* monoclinic Co2Ag3Al (P2/m): LDA density of states within about 0.2 eV of the Fermi level 1.034 states/eV per atom, spin polarisation near the Fermi level -60.51 %, largest spin moment on one atom 0.720 μB
* monoclinic Ti3NiSi4 (Pm), +1.5% strain along [010], no Poisson relaxation: r²SCAN density of states within about 0.2 eV of the Fermi level 0.541 states/eV per atom
* hexagonal AuCdSn2 (P-6m2), +2.4% [11-20] uniaxial strain: r²SCAN+D3(BJ) density of states within about 0.2 eV of the Fermi level 0.439 states/eV per atom
* PbSi2CGe2 (P3m1), +1.6% biaxial strain in the (0001) plane, other dimensions held: r²SCAN+rVV10 density of states within about 0.2 eV of the Fermi level 0.218 states/eV per atom, energy relative to the unstrained cell 5.147 meV/atom, mean in-plane stress, positive in tension 2.887 GPa
* tetragonal Be2RuPt (P4/mmm), +3.6% shear deformation between [100] and [001]: PBEsol density of states within about 0.2 eV of the Fermi level 0.594 states/eV per atom, mean Fermi velocity 4.942 10⁵ m/s, energy relative to the unstrained cell 4.838 meV/atom, shear stress 3.992 GPa
* Ti2Si3C3Sn2 (R3m): LAK density of states within about 0.2 eV of the Fermi level 0.371 states/eV per atom, spin polarisation near the Fermi level 47.65 %, largest spin moment on one atom 0.268 μB
* Mo (Fm-3m): PBEsol density of states within about 0.2 eV of the Fermi level 1.224 states/eV per atom, mean Fermi velocity 5.559 10⁵ m/s, energy relative to the bcc structure 441.4 meV/atom
* rhombohedral Ni3SnPbS2 (R-3m), +2% biaxial strain parallel to (0001): r²SCAN density of states within about 0.2 eV of the Fermi level 0.501 states/eV per atom, energy relative to the unstrained cell 4.355 meV/atom, mean in-plane stress, positive in tension 2.023 GPa
* tetragonal Ti2PdZn (P4/mmm), -2% biaxial strain parallel to (001): AM05 density of states within about 0.2 eV of the Fermi level 1.048 states/eV per atom, mean Fermi velocity 2.503 10⁵ m/s
* trigonal WTiSSe3 (P3m1): WC density of states within about 0.2 eV of the Fermi level 0.249 states/eV per atom
* cubic Fe7W (Im-3m): LDA density of states within about 0.2 eV of the Fermi level 0.651 states/eV per atom, spin polarisation near the Fermi level 3.93 %, largest spin moment on one atom 2.305 μB
* Nb6AlAs (Pm-3): PBEsol density of states within about 0.2 eV of the Fermi level 1.190 states/eV per atom
* monoclinic Ru3Ir2Co (C2/m): PBEsol density of states within about 0.2 eV of the Fermi level 1.040 states/eV per atom, spin polarisation near the Fermi level -0.03 %, largest spin moment on one atom 0.545 μB
* BaPbNb2O6 (P4mm): SCAN density of states within about 0.2 eV of the Fermi level 0.293 states/eV per atom
* WReO6, two-dimensional crystal: PBE (remark: doubtful) density of states within about 0.2 eV of the Fermi level 0.269 states/eV per atom
* cubic Pt3In (Pm-3m), same cell size and shape as Pt3Ag: BLYP (remark: doubtful) density of states within about 0.2 eV of the Fermi level 0.831 states/eV per atom
* trigonal HfTaNbC3 (P3m1), -3% [0001] uniaxial strain: rev-vdW-DF2 density of states within about 0.2 eV of the Fermi level 0.253 states/eV per atom, energy relative to the unstrained cell 15.43 meV/atom, uniaxial stress, positive in tension -14.36 GPa
* Fe3MnPtNi (P4mm), -2.25% biaxial strain in the (001) plane: r²SCAN density of states within about 0.2 eV of the Fermi level 0.419 states/eV per atom, spin polarisation near the Fermi level 0.19 %, largest spin moment on one atom 3.075 μB
* tetragonal PtHg2 (P4/mmm), +3% strain along [110], no Poisson relaxation: WC density of states within about 0.2 eV of the Fermi level 0.340 states/eV per atom, mean Fermi velocity 9.094 10⁵ m/s
* hexagonal MoRu9 (P-6m2), -1.5% biaxial strain parallel to (0001): revPBE density of states within about 0.2 eV of the Fermi level 0.851 states/eV per atom
* BaSrZrNbO6 (F-43m), +1.6% biaxial strain in the (110) plane: TPSS density of states within about 0.2 eV of the Fermi level 0.211 states/eV per atom
* trigonal Ba2ZrVS6 (P-3m1), biaxially strained by +1.5% in the (11-20) plane, cell otherwise fixed: PBE density of states within about 0.2 eV of the Fermi level 0.413 states/eV per atom, spin polarisation near the Fermi level 63.66 %, largest spin moment on one atom 0.592 μB, energy relative to the unstrained cell 2.962 meV/atom, mean in-plane stress, positive in tension 1.288 GPa
* Ba2CoVO6 (Pmm2): AM05+U density of states within about 0.2 eV of the Fermi level 0.139 states/eV per atom, spin polarisation near the Fermi level -29.24 %, largest spin moment on one atom 2.742 μB
* orthorhombic Ni2CuSn (Amm2), +1.12% shear deformation between [010] and [001]: r²SCAN density of states within about 0.2 eV of the Fermi level 0.577 states/eV per atom, energy relative to the unstrained cell 0.265 meV/atom, shear stress 0.607 GPa
* orthorhombic In4N3As (Amm2): LDA density of states within about 0.2 eV of the Fermi level 0.117 states/eV per atom
* tetragonal NiCu2Zn (P4/mmm), +0.8% biaxial strain parallel to (001): PBEsol density of states within about 0.2 eV of the Fermi level 0.276 states/eV per atom, mean Fermi velocity 6.746 10⁵ m/s, energy relative to the unstrained cell 0.872 meV/atom, mean in-plane stress, positive in tension 1.513 GPa
* tetragonal La2VCrO6 (P4/mmm): PBEsol density of states within about 0.2 eV of the Fermi level 0.368 states/eV per atom, spin polarisation near the Fermi level 39.72 %, largest spin moment on one atom 2.484 μB
* hexagonal NaSb (P6_3/mmc), starting model isostructural with NiAs: PBE+D3 density of states within about 0.2 eV of the Fermi level 0.511 states/eV per atom
* hexagonal HfTiN2 (P-6m2), +2% [1-100] uniaxial strain: r²SCAN+rVV10 density of states within about 0.2 eV of the Fermi level 0.255 states/eV per atom
* AuCu2AsTe4 (P-42m): TPSS density of states within about 0.2 eV of the Fermi level 0.555 states/eV per atom
* tetragonal Sr2TiNbO6 (P4/mmm), +0.8% biaxial strain parallel to (110): PBEsol density of states within about 0.2 eV of the Fermi level 0.211 states/eV per atom, energy relative to the unstrained cell 1.757 meV/atom, mean in-plane stress, positive in tension 3.112 GPa
* Nb2CN (R-3m), +1.6% uniaxial strain along [0001]: PBEsol density of states within about 0.2 eV of the Fermi level 0.319 states/eV per atom, mean Fermi velocity 7.158 10⁵ m/s, energy relative to the unstrained cell 3.475 meV/atom, uniaxial stress, positive in tension 6.372 GPa